1. rhombohedral Al2BiO6Ru (#146): GGA-PBE atomic volume 11 Å^3/atom
2. TlSe-type thallium indium disulfide (#140): HSE06@PBE computed E_g 1.4 eV; vs experiment: TlInS2 (C2/c): band gap 2.2 eV (indirect)
3. In2Al8P5Sb5 (Cm), +4.5% uniaxial strain along [010], other dimensions held: r²SCAN computed E_g 0.9 eV
4. trigonal Cd2SeTe (#156): DFT-LDA density 5.935 g/cm³, average distance from each atom to its closest neighbor 2.654 angstrom, lattice parameter a 4.398 angstrom, unit-cell parameter c 7.206 angstrom, shortest interatomic distance involving Cd 2.609 angstrom